{"compound": "m-hafnium dioxide", "system": "La on the Hf site adjacent to an O vacancy, charge +2, spin 1/2, on the O site with 3 Hf at a mean 2.08 Å, about C1 symmetry, nucleus: Hf with 7 O at 2.06 to 2.18 Å, 4.34 Å from the atom with the most spin", "method": "PBEsol on HSE06 geometries", "remark": "the isotropic part lacks core polarization", "isotropic hyperfine coupling constant of ¹⁷⁷Hf [MHz]": 3.69, "axial part (A∥ − A_iso)/2 of the ¹⁷⁷Hf hyperfine tensor [MHz]": 1.09}